Simulation summary

Within r²SCAN+rVV10, the band of the bend of OH bonded to Si (mixed with the Si-O stretch of OH bonded to Si; umbrella of SiH3 bonded to O; the 2nd highest in wavenumber of 3 such; one mode per cell) at the reacting site after the step O-H* + SiH3(NiPr2) → O-SiH3* + HNiPr2 on amorphous SiO2 surface model (OH coverage = 4.1 nm⁻²) (1.5 nm² cell) (remark: not checked against measurements; one small patch, and a learned potential made the glass; the product may have lower forms) is found to have an infrared intensity (per cell, field normal to the surface) of 180 km/mol. The band of the bend of OH bonded to Ga (one mode per cell) at the reacting site after the step O-SiH3* + H2O → O-SiH2(OH)* + H2 (earlier: SiH3(NiPr2) binds at O-H and loses NiPr2 as HNiPr2) on amorphous InGaZnO4 with 6.9 OH per nm² (1.2 nm² cell) was studied in r²SCAN+rVV10 (remark: not checked against measurements; one small patch, and a learned potential made the glass; the product may have lower forms), where its infrared intensity (per cell, field normal to the surface) equals 9.3 km/mol. The band of the Si-As stretch of AsH2 bonded to Si (mixed with the motion of the slab's own bonds; one mode per cell) at the reacting site after the step AsH3(g) → AsH2* + H* (at the two atoms of one dimer (bare Si and bare Sn)) on clean Si(001)-2×1 (2.4 nm² cell) was studied in r²SCAN+rVV10 (remark: not checked against measurements; the product may have lower forms; less sure, as it couples to atoms that were held), where its infrared intensity (per cell, field normal to the surface) equals 1.2 km/mol. The band of the scissor of NH2 bonded to Si (one mode per cell) at the reacting site before the step N-H* + SiHCl3 → N-SiHCl2* + HCl on β-Si3N4(0001) with 6.0 NH2 and 6.0 NH per nm² (1.5 nm² cell) was studied in PBEsol (remark: not checked against measurements; rough, from few k-points), where its infrared intensity (per cell, summed over both in-plane directions) equals 6.0 km/mol. Within r²SCAN+rVV10, the band of the antisymmetric deformation of CH3 bonded to C (the lower in wavenumber of 2 such; one mode per cell) at the reacting site after the step AlMe2(OiPr) → AlMe(OiPr)* + Me* on pristine Ru(0001) (1.0 nm² cell) (remark: not checked against measurements; the product may have lower forms) is found to have an infrared intensity (per cell, field normal to the surface) of 0.4 km/mol. Within PBEsol, the band of the O-H stretch of hydrogen-bonded OH bonded to Hf and In (one mode per cell) at the reacting site after the step O-H* + InMe3 → O-InMe2* + CH4 on hydroxyl-terminated monoclinic HfO2(-111) with 2.3 terminal and 2.3 bridged OH per nm² (1.3 nm² cell) (remark: not checked against measurements; another conformer than in r2SCAN+rVV10; noisy force constants; the product may have lower forms; rough, from few k-points) is found to have an infrared intensity (per cell, summed over both in-plane directions) of 100 km/mol. The band of the bend of CH bonded to two C and Cu (mixed with the C-C stretch of CH bonded to two C and Cu; C-C stretch of CH bonded to two C; the highest in wavenumber of 8 such; 2 modes per cell) at the reacting site after the step RuCp2 → Ru(C5H5)* + C5H5* on bare Cu(111) (0.9 nm² cell) was studied in r²SCAN+rVV10 (remark: not checked against measurements; the product may have lower forms), where its infrared intensity (per cell, field normal to the surface) equals 0.0 km/mol. The band of the antisymmetric N-C stretch of CH3 bonded to N (mixed with the rock of CH3 bonded to N; the 3rd highest in wavenumber of 3 such; 3 modes per cell) at the reacting site after the step Ti(NMe2)4 → Ti(NMe2)3* + NMe2* on bare Ir(111) (1.0 nm² cell) was studied in PBEsol (remark: not checked against measurements; the product may have lower forms), where its infrared intensity (per cell, field normal to the surface) equals 0.2 km/mol.